First-principles data

Ba4P2O (Pbca) | r2SCAN+rVV10 | net magnetization 0.00 Bohr magnetons per atom
Zr5Sb3O (P63/mcm) | DFT (PBEsol) | net magnetization 0.00 Bohr magnetons per atom
chalcopyrite Ga2AsP | r2SCAN meta-GGA | net magnetization 0.00 Bohr magnetons per atom
Zr2CuSb3 (P-4m2) | DFT (PBEsol) | net magnetization 0.00 Bohr magnetons per atom
NaCl-type ScBi | r2SCAN+rVV10 | net magnetization 0.00 Bohr magnetons per atom
NiPd2Sn4 (C2/m) | r2SCAN meta-GGA | net magnetization 0.00 Bohr magnetons per atom
PrCoGe (P4/nmm) | r2SCAN meta-GGA (remark: 4f moments left out) | net magnetization 0.00 Bohr magnetons per atom
Pd3Zn (I4/mmm) | r2SCAN meta-GGA | net magnetization 0.00 Bohr magnetons per atom
brannerite-type ZnV2O6 | r2SCAN meta-GGA | net magnetization 0.00 Bohr magnetons per atom
Cu2Mn3O8 (C2/m) | r2SCAN meta-GGA | net magnetization 0.00 Bohr magnetons per atom
In3VO6 (R3) | r2SCAN+U | net magnetization 0.00 Bohr magnetons per atom
Cs2GeTe4 (Pnma) | r2SCAN meta-GGA | net magnetization 0.00 Bohr magnetons per atom
CrPt5 (Cmmm) | r2SCAN+rVV10 | net magnetization 0.00 Bohr magnetons per atom
Hf4ZrN5 (R-3m) | r2SCAN meta-GGA | net magnetization 0.00 Bohr magnetons per atom
SrMg2Al2N4 (Cm) | r2SCANh | net magnetization 0.00 Bohr magnetons per atom
La2Zn2O5 (Pnma) | HSE06 hybrid DFT | net magnetization 0.00 Bohr magnetons per atom
TaNb2C3 (C2/m) | r2SCAN meta-GGA | net magnetization 0.00 Bohr magnetons per atom
YInO3 (Pnma) | HSE06 hybrid DFT | net magnetization 0.00 Bohr magnetons per atom
Mg3Rh4Cd (R-3m) | r2SCAN meta-GGA | net magnetization 0.00 Bohr magnetons per atom
TiGaAl2 (I4/mmm) | r2SCAN meta-GGA | net magnetization 0.00 Bohr magnetons per atom
Ag2In2SeS3 (C2) | HSE06 hybrid DFT | net magnetization 0.00 Bohr magnetons per atom
Li2PdO3 (C2/m) | HSE06 hybrid DFT | net magnetization 0.00 Bohr magnetons per atom
ZrNb4C4 (I4/m) | r2SCAN meta-GGA | net magnetization 0.00 Bohr magnetons per atom
Ge3AsP2 (C2/m) | r2SCAN+rVV10 | net magnetization 0.00 Bohr magnetons per atom